Simulation summary

ZnGaInO4 (space group P2/m, no. 10), zinc–zinc defect pair (Zn_Ga–Zn_Ga), Ga and Zn ordered in rows, charge -1, spin 1/2, about Cs symmetry, nucleus: Ga with 5 O at 1.88 to 2.03 Å, 4.0 Å from the atom with the most spin, mean of 2 alike; HSE06; nuclear quadrupole coupling constant (NQCC) of gallium-69: -3.69 MHz; η_EFG: 0.66; Voronoi atomic spin population ρ: 0.000 electrons; Nd↑ − Nd↓ in the atom's PAW sphere: 0.001 electrons
quartz (SiO2) (space group P3_221, no. 154), iridium in an interstitial position (Ir_i), charge +1, spin 1, about C2 symmetry, nucleus: O with 2 Si at 1.62 to 1.64 Å, 2.58 Å from the atom with the most spin, mean of 2 alike; r2SCAN on HSE06 geometries; CQ(¹⁷O): -5.11 MHz; Voronoi atomic spin population ρ: 0.061 electrons
β-Ga2O3 (space group C2/m, no. 12), tellurium on the oxygen site (Te_O), O site, CN = 3 (Ga), d_avg = 1.91 Å, M = 0 μB (q = +2), 1 μB (q = +1); DD-r2SCAN + one-dimensional multiphonon theory with HSE06 coupling (remark: a lower electronic state was found; one charge is never the lowest (negative U); one vibration describes it poorly; from an extrapolated curve; other routes probably dominate; such values missed their lab check badly, and real capture can be far faster); direct multiphonon electron capture cross-section at 300 K, charge state +2: 2.7e-16 cm²
MgF2 surface with (110) orientation, reaction Mg* + 2 F* + 2 HBr(g) → Mg vacancy + MgBr2(g) + 2 HF(g) at a top Mg atom (originally bonded to 5 F), 1.58 nm² surface cell; rev-vdW-DF2//r2SCAN+rVV10 (remark: r2SCAN+rVV10 missed its lab check on which materials etch); ΔE_rxn per atom removed (overall reaction): 4.99 eV
a-Al2O3/a-SiO2 stack, O atom (bonded to 2 Si at 1.61 to 1.62 Å with an angle of 161°; 6.2 Å into the amorphous SiO2 from the interface) in a stack; r2SCAN ΔSCF on HSE06 geometries (remark: atoms' shifts narrowly missed their lab check; one small model of the interface; includes this model's interface dipole); ΔBE(O 1s) vs. the amorphous Al2O3 interior mean: 0.50 eV
gas-phase reaction Pb(OiPr)2 → Pb(OiPr) + OiPr; CCSD(T)//PBE0-D3(BJ) (remark: not checked against measurements); bond dissociation enthalpy (BDE) at 298 K: 287.7 kJ/mol
pristine W(110), N atom (in C8H23N4Zr; bonded to 2 C and Zr) of reacted Zr(NMe2)4 (split into C8H23N4Zr (on W) and H (on W)), at a coverage of 0.88/nm²; PBEsol ΔSCF on r2SCAN+rVV10 geometries (remark: not checked against measurements; other products may be lower; the hole is probably overscreened in this small cell; a charge-transfer final state, so the main line may lie higher); N 1s XPS chemical shift vs. N bonded to 2 C and Zr in gas-phase Zr[N(CH3)2]4 (adsorbate-free surface work function added): 0.33 eV
single Rh adatom on H-terminated Si(111) (one H per surface Si atom); HSE06//r2SCAN+rVV10 (remark: the same calculation in r2SCAN+rVV10 missed its lab check on barriers; it lies within the top layers, so is no ordinary adatom; may depend on the cell and k-mesh); lowest hopping diffusion barrier: 0.898 eV
non-crystalline In–Ga–Zn oxide with [In]:[Ga]:[Zn] = 2:1:1, O vacancy (charge +1; the missing O was bonded to 3 In and 1 Zn; nearest metals In at 2.1 Å, Zn at 2.2 Å, In at 2.3 Å, In at 2.5 Å and Ga at 3.3 Å); LAK on r2SCAN geometries (remark: not checked against measurements; a learned potential made the glass; it may ionize in a larger cell; this form is never the stable one in HSE06); standard deviation σ of the entire In, Ga and H hyperfine pattern in ESR: 202.8 mT; rms width of the whole ESR spectrum from In, Ga and H hyperfine coupling with the dominant nucleus omitted: 127.1 mT; spin delocalization (participation ratio, fraction of the ~170-atom cell): 0.109
F occupying the oxygen site in amorphous 4:2:3 In-Ga-Zn oxide, EF at the CBM, chemical potentials referenced to ½F2 and ½O2; DD-PBE0 (remark: a learned potential made the glass; not checked against measurements); formation energy standard deviation among defect sites, charge +1: 0.31 eV
β-Si3N4, iron in an interstitial position (Fe_i), total spin moment of 2 μB in the 0 charge state and 3 μB in the -1 charge state, with a metastable structure in the 0 charge state; DD-r2SCAN (remark: a lower electronic state was found); offset ΔQ of the potential energy curve minima for charge states 0 and -1: 4.38 amu^½ Å; maximum atomic displacement between charge states 0 and -1: 0.48 angstrom
Σ49 (853)[-111] symmetric tilt grain boundary in fcc Rh; r²SCAN (remark: not checked against measurements); W_sep (work of separation): 3.92 J/m^2
Mo(110)-(2×1)-O (θ = 1/2, 3-fold hollow sites), surface Mo atom (bonded to O and 10 Mo, and to N of the adsorbate; 0.9 Å below the adsorbate-free surface's top heavy atom; one of 2 alike) beside intact adsorbed Hf(NMe2)4, at a coverage of 0.89/nm²; r2SCAN ΔSCF on r2SCAN+rVV10 geometries (remark: its lab check passed, but had no case like this; partly dissociated, with a bond stretched by over 18%; at best metastable, as a reacted form is lower); Mo 3d5/2 core-level binding energy relative to EF (calibrated against one experimental peak): 228.10 eV; binding energy offset of the molybdenum 3d5/2 photoemission peak from the substrate's own peak: 0.20 eV; Mo 3d5/2 CLS in the initial-state approximation, relative to the substrate peak: 0.39 eV; final-state contribution to the Mo 3d5/2 core-level shift relative to the substrate peak: -0.19 eV
non-crystalline In–Ga–Zn oxide with [In]:[Ga]:[Zn] = 1:3:6, Zn atom (bonded to 4 O; 3.94 Å from the defect) at interstitial H (charge +1; as a hydroxyl; nearest metals Zn at 2.4 Å, Zn at 2.5 Å, Zn at 2.5 Å, Zn at 2.6 Å and Ga at 2.8 Å); r²SCAN (remark: such values missed their lab check; a learned potential made the glass); QCC C_Q for Zn-67: 14.8 MHz; quadrupolar asymmetry: 0.76
BCl3 adsorbate on dimerized Si0.5Ge0.5(100), 2×1 reconstruction, every dimer atom carrying exactly one Cl, associative (non-dissociative) adsorption at 0.82 nm⁻²; rev-vdW-DF2//r2SCAN+rVV10 (remark: not checked against measurements; one random arrangement of the alloy); adsorption energy (negative if bound): -0.23 eV
MoSi2 (space group I4/mmm, no. 139), tin on the molybdenum site (Sn_Mo); PBEsol on r2SCAN geometries (remark: not checked against measurements; may not be converged with the cell's size); E_sol(Sn), μ_Sn = E_bulk(Sn), μ_Mo = E_bulk(Mo): 5.94 eV
the reaction NH3* → NH2* + H* on Co/Si-terminated CoSi2(110); r2SCAN+rVV10//rev-vdW-DF2 (remark: the same calculation in rev-vdW-DF2 missed its lab check); forward activation barrier from the adsorbed reactant: 0.92 eV; ETS − E(gas-phase reactant): -0.21 eV
HF/m-HfO2(-111) at a coverage of 3.1 HF per nm², starting from the clean surface, reaction HF(g) → HF(surface, split or whole), 1.31 nm² surface cell; rev-vdW-DF2//r2SCAN+rVV10 (remark: not checked against measurements; a rebuilt layer, which a real surface needn't reach); mean differential reaction energy over the range from zero to this coverage: -1.84 eV; average reaction energy from 1.5 per nm² to this coverage: -1.75 eV
the gas-phase dissociative electron attachment e⁻ + Rh(C5Me5)(CO) → Rh(C5Me5)⁻ + CO; r2SCAN-D4//ωB97X-D3(BJ) (remark: not checked against measurements; a ground state's spin is unsure); thermochemical threshold at 0 K: 1.74 eV
the aqueous cleavage of the Si-O bond of Si(OSiH3)2(CH3)-OSiH3 (a cluster model of a low-k organosilicate) by acid hydrolysis with H3O⁺, 3 further explicit waters, etchant at 1 mol/L, associative path; LC-ωPBE-D3(BJ)/SMD//B3LYP-D4 (remark: this method missed its lab check; the change with temperature is unreliable; probably too high, as the hydronium must stay beside the bond); log10 of the per-bond transition state theory rate in s⁻¹ at 80 °C in 1 M etchant: -2.8; log10 of the per-bond transition state theory rate in s⁻¹ at 160 °C in 1 M etchant: -1.8
AlNi (space group Pm-3m, no. 221), unsupported 1.07-nm-thick nanosheet with (111) faces, made, 13 atomic planes, both outermost planes Al, [10-1] transport at 300 K; r²SCAN (remark: not checked against measurements); ballistic Landauer conductance per width: 9.43 G₀/nm; ballistic Landauer conductance per cross-sectional area G/A: 0.680 ×10¹⁵ S/m²; (G_bal/A)/(G_bal/A)_bulk: 0.662; conductivity normalised by its bulk value at the same constant τ: 0.675
aqueous Si(OSiH3)2Cl-OSiH3 + HF reaction (Si–O cleavage, SiO2 cluster model), extra explicit waters: 3, etchant: 1 M, mechanism: associative; LC-ωPBE-D3(BJ)/SMD//B3LYP-D4 (remark: this method missed its lab check; the change with temperature is unreliable); log10 of the per-bond transition state theory rate in s⁻¹ at 80 °C in 1 M etchant: 2.8
monoclinic ZrO2, vacancy–vacancy defect pair (V_O–V_O), minimum-energy configuration at every charge state; r²SCAN (remark: the supercell may bias an open shell's anisotropy; not checked against measurements); lowest principal value of the defect elastic dipole, q = -1, Fermi energy at the valence-band maximum (expansion positive): -5.8 eV; middle principal elastic dipole moment at charge -1, Fermi level at VBM (sign convention: positive expands the crystal): -2.3 eV; most positive principal value of the elastic dipole tensor for charge state -1, Fermi level pinned at the VBM (positive for an expansive defect): 4.5 eV
Si2N2O (space group Cmc21), Zn on Si's site, charge -2, atom: O with 1 Si at 1.56 Å and 1 Zn at 1.88 Å, 1.9 Å from the defect; PBEsol ΔSCF on r2SCAN geometries (remark: such values missed their lab check); O 1s core-electron binding energy shift (ΔCEBE) relative to the pristine lattice: -3.33 eV